Simulation summary

We ran optB88-vdW on LiAlO2 [P63/mmc] and found that its theoretical band gap is 4.16 eV. We ran DD-r²SCANH on KNbO3 [Pm-3m] (under 12 GPa) and found that its theoretical band gap is 3.48 eV. We ran TPSSh on ordered CdSi0.5Ge0.5P1.5Sb0.5 [P1] (using the Cd2SiGeP3As cell parameters) and found that its theoretical band gap is 1.28 eV. When Mn4Fe3Ni [Fmmm] is calculated with vdW-DF, the theoretical band gap is 0.00 eV. We ran LDA on GeBi2Sb2Te7 [P-3m1] (uniaxially strained by -2.25% along [11-20], zero transverse strain) (remark: doubtful: the gap is so narrow that the bands may be crossed or inverted) and found that its theoretical band gap is 0.12 eV. When Ni5Si [Cmmm] (+1.6% (001) biaxial strain, out-of-plane dimension fixed) is calculated with r²SCAN, the theoretical band gap is 0.00 eV. We ran r²SCAN on a sheet of MoSSe and found that its theoretical band gap is 1.59 eV. We ran r²SCAN+D3(BJ) on 1T-ZrTe2 (uniaxially strained by +1.6% along [1-100], zero transverse strain) and found that its theoretical band gap is 0.00 eV. We ran r²SCAN on Ag9InSn2 [P-6m2] (+3% (0001) biaxial strain, out-of-plane dimension fixed) and found that its theoretical band gap is 0.00 eV. When Pb3MgS4 [P4/mmm] ((001) biaxial strain, ε = +2%) is calculated with HSE06, the theoretical band gap is 0.89 eV. We ran r²SCAN on Na2CuF4 [P21/c] ((010) biaxial strain, ε = -1.2%) and found that its theoretical band gap is 1.57 eV. We ran HSE06 on ordered MgS0.2Se0.2Te0.6 [R3m] (uniaxial strain ε = -1.2% along [1-100]) and found that its theoretical band gap is 2.45 eV. We ran PBEsol on Y3IrAl3SnGe [P-6] (+0.75% uniaxial strain along [11-20]) and found that its theoretical band gap is 0.00 eV. When Ti4W5 [P-3m1] (+2% (10-10) biaxial strain, out-of-plane dimension fixed) is calculated with r²SCAN, the theoretical band gap is 0.00 eV. We ran GW (G0W0 from HSE06) on VS2H [R3m] (uniaxial strain ε = +1% along [1-100]) and found that its theoretical band gap is 1.93 eV. When ordered In0.5Al1.5NAs [Cmm2] is calculated with HSE12s, the theoretical band gap is 0.00 eV.